mBEEF gives ZrNbIn [I4mm] a near-Fermi-level density of states (DOS, window half-width ≈ 0.2 eV) of 1.129 states/eV per atom and an average Fermi velocity of 2.427 10⁵ m/s.
MS1 gives K<sub>2</sub>NaAuF<sub>6</sub> [Fm-3m] (remark: doubtful: a missing or small moment may come from starting with too little spin, or none) a near-Fermi-level density of states (DOS, window half-width ≈ 0.2 eV) of 0.913 states/eV per atom.
optB88-vdW gives TiWAlC [P-3m1] a near-Fermi-level density of states (DOS, window half-width ≈ 0.2 eV) of 0.358 states/eV per atom.
r2SCAN+SOC gives Ti<sub>3</sub>Pt<sub>2</sub>Si [P4/mmm] a near-Fermi-level density of states (DOS, window half-width ≈ 0.2 eV) of 0.870 states/eV per atom.
HISS gives La<sub>2</sub>Zn<sub>2</sub>I [P-6m2] a near-Fermi-level density of states (DOS, window half-width ≈ 0.2 eV) of 0.776 states/eV per atom.
DFT (PBEsol) gives niobium gallium carbide MAX phase a near-Fermi-level density of states (DOS, window half-width ≈ 0.2 eV) of 0.428 states/eV per atom.
MS-PBEl gives Hf<sub>3</sub>VC<sub>4</sub> [Pm-3m] a near-Fermi-level density of states (DOS, window half-width ≈ 0.2 eV) of 0.303 states/eV per atom.
r2SCAN+SOC gives WV<sub>2</sub>TaC<sub>4</sub> [R3m] a near-Fermi-level density of states (DOS, window half-width ≈ 0.2 eV) of 0.400 states/eV per atom.
LAK predicts that VGe [P2<sub>1</sub>3] has a near-Fermi-level density of states (DOS, window half-width ≈ 0.2 eV) of 0.475 states/eV per atom.
DFT (r2SCAN) gives Heusler Co<sub>2</sub>MnSb a near-Fermi-level density of states (DOS, window half-width ≈ 0.2 eV) of 0.195 states/eV per atom, an average Fermi velocity of 8.206 10⁵ m/s, a spin polarization ratio near the Fermi energy of 99.79 % and a maximum local spin moment of 3.667 μB.
mBEEF gives SnGe [F-43m] (-2.25% biaxial strain in the (110) plane, other dimensions held) a near-Fermi-level density of states (DOS, window half-width ≈ 0.2 eV) of 0.010 states/eV per atom, an E<sub>strain</sub> of 14.40 meV/atom and a direction-averaged in-plane stress σ<sub>ip</sub> (positive for tension) of -3.501 GPa.
HSEsol gives Nb<sub>5</sub>Ag [Cmmm] (ε_[100] = +1.5%, uniaxial) a near-Fermi-level density of states (DOS, window half-width ≈ 0.2 eV) of 0.723 states/eV per atom.
mBEEF gives TaIr<sub>5</sub> [Cmmm] (biaxial ε<sub>∥</sub> = +1.5%, (001) plane) a near-Fermi-level density of states (DOS, window half-width ≈ 0.2 eV) of 0.593 states/eV per atom, an E<sub>strain</sub> of 12.80 meV/atom and a direction-averaged in-plane stress σ<sub>ip</sub> (positive for tension) of 9.549 GPa.
optB86b-vdW predicts that Ca<sub>2</sub>PdNiZn [Imm2] (pressurized to 20 GPa) has a near-Fermi-level density of states (DOS, window half-width ≈ 0.2 eV) of 0.439 states/eV per atom.
DFT (r2SCAN) gives HfPbS<sub>3</sub>Te [P3m1] (lattice fixed to that of HfSnS<sub>3</sub>Te) a near-Fermi-level density of states (DOS, window half-width ≈ 0.2 eV) of 0.469 states/eV per atom.
PBEsol+SOC gives Sr<sub>3</sub>CoO<sub>6</sub> [C2/m] a near-Fermi-level density of states (DOS, window half-width ≈ 0.2 eV) of 0.744 states/eV per atom, a maximum local spin moment of 1.458 μB and a maximum magnitude of the site-projected orbital moment of 0.046 μB.
WC predicts that CoPdNi<sub>4</sub> [F-43m] has a near-Fermi-level density of states (DOS, window half-width ≈ 0.2 eV) of 1.563 states/eV per atom, a spin polarization ratio near the Fermi energy of -69.18 % and a maximum local spin moment of 1.997 μB.
optB88-vdW gives VAu [Pmma] a near-Fermi-level density of states (DOS, window half-width ≈ 0.2 eV) of 1.028 states/eV per atom and an average Fermi velocity of 2.614 10⁵ m/s.
hybrid DFT (HSE06) gives BaCuAlSi<sub>2</sub> [I-4m2] (ε_[001] = +1.6%, uniaxial) a near-Fermi-level density of states (DOS, window half-width ≈ 0.2 eV) of 0.160 states/eV per atom, an E<sub>strain</sub> of 1.391 meV/atom and a σ<sub>uniaxial</sub> (tensile > 0) of 1.439 GPa.
HSEsol predicts that ZrNbRe2 [P4/mmm] (sheared by +3.38% between the [100] and [001] axes) has a near-Fermi-level density of states (DOS, window half-width ≈ 0.2 eV) of 0.471 states/eV per atom, an average Fermi velocity of 6.297 10⁵ m/s, an E<sub>strain</sub> of 5.316 meV/atom and a τ<sub>shear</sub> of 3.306 GPa.
TM gives LaRuP [P6<sub>3</sub>/mmc] (remark: doubtful: the average over energy may be far from the value at the Fermi level itself, and can even change the other way) a near-Fermi-level density of states (DOS, window half-width ≈ 0.2 eV) of 0.919 states/eV per atom.
hybrid DFT (HSE06) gives SrMgCuSi<sub>2</sub> [I-4m2] a near-Fermi-level density of states (DOS, window half-width ≈ 0.2 eV) of 0.186 states/eV per atom.
rMS-RPBEl predicts that Nb<sub>2</sub>CN [Pmma] has a near-Fermi-level density of states (DOS, window half-width ≈ 0.2 eV) of 0.458 states/eV per atom.
optB86b-vdW predicts that rock-salt ScS [Fm-3m] (-0.75% uniaxial strain along [001]) has a near-Fermi-level density of states (DOS, window half-width ≈ 0.2 eV) of 0.525 states/eV per atom, an average Fermi velocity of 7.286 10⁵ m/s, an E<sub>strain</sub> of 0.921 meV/atom and a σ<sub>uniaxial</sub> (tensile > 0) of -2.093 GPa.